Calculated properties

compound	theory	remark	distance to the nearest O atom (at its lowest site) [Å]	height above the clean surface's outermost atom (at its lowest site) [Å]	Bader charge (at its lowest site) [e]	magnitude of its Hirshfeld spin moment (at its lowest site) [μB]
one Ag adatom on hydroxyl-covered α-Al2O3(0001) with a bridging OH coverage of 15.3 per nm²	r2SCAN+rVV10	-	2.33	1.42	-0.03	0.79
a single Ni adatom on bare anatase TiO2(101)	r2SCAN+rVV10	the adatom is metastable, as it's lower once it enters or rearranges the surface; it lies within the top layers, so is no ordinary adatom	1.90	-0.04	0.82	0.89